Calculated properties

Compound  Case  Theory  Remark  Base-10 logarithm of the unimolecular rate constant from the adsorbed state in s⁻¹ at 250 °C
H-passivated Si(100)-2×1 with each dimer atom bonded to one H  reaction RuCp2 → Ru(C5H5)* + C5H5* (with further changes of bonds, opening one of the surface's Si-Si bonds; RuCp2 = bis(cyclopentadienyl)ruthenium), 1.18 nm² cell, gas at 10 Pa  transition-state theory on optB88-vdW//r2SCAN+rVV10  r2SCAN+rVV10 missed its lab check on sticking probabilities; a higher saddle may lie on the way; other bonds change too; the saddle covers only part of the step; with estimated vibrations  -10.1